We ran DD-PBE0 on HSE06 geometries on Co on Ga's site in wurtzite GaN (space group P63mc) (charge 0, spin 2, about Cs symmetry, nucleus: Ga with 4 N at 1.94 to 1.96 Å, 3.18 Å from the atom with the most spin) and found that its nuclear quadrupole coupling constant (NQCC) of gallium-69 is 2.37 MHz and its integrated spin magnetization in the atom's Voronoi volume is 0.009 electrons.